DFT results

Compound; Symmetry; System; expt.; Method; Calculated smallest direct gap [eV]
1T-SnSSe; -; atomically thin sheet, 1 ML; -; r²SCAN+rVV10; 1.665
monoclinic In2SeS; No. 8; -; -; vdW-DF-cx; 0.513
monoclinic GaAlN2(010); No. 8; d_slab = 6.3 Å; -; HSE06@PBE; 3.481
rhombohedral MgCdSe2(11-20); No. 160; d_slab = 6.4 Å; -; HSE; 2.951
orthorhombic La4N2Se3(100); No. 58; d_slab = 14.4 Å; -; HSEsol; 1.149
InAl2As3; P3m1; -; -; HSE06@PBE; 1.560
zircon-type hafnium orthosilicate(110); -; d_slab = 11.7 Å; -; PBE0@PBE; 7.042
tetragonal stannic oxide; No. 87; -; SnO2 (P42/mnm): band gap 3.5 eV (n-type electrode); HSE06@PBE; 3.392
β-Ge3N4; P63/m; -; -; GGA-PBEsol; 1.794
monoclinic InGaAlN3; No. 4; -; -; HSE06@PBE; 2.887
RbSrCO3F; -; slab cut parallel to the (11-20) plane, thickness ~8 Å, Se replacing the outermost O atoms; -; GGA-PBEsol; 2.773
InAlO3; C2/m; (100) surface, 12.8 Å film; -; PBE+D3(BJ); 2.432
Bi2Sb2SeTe5; Pm; -; -; vdW-DF-cx; 0.207
rhombohedral InGaSSe; No. 160; atomically thin sheet, thickness of 3 layers; -; DFT-LDA; 0.813
CdBiS2Br; C2/m; (110) surface, 7.8 Å film; -; GGA-PBE; 2.031
hexagonal LiCaP(10-10); No. 189; d_slab = 6.0 Å; -; r²SCAN; 1.015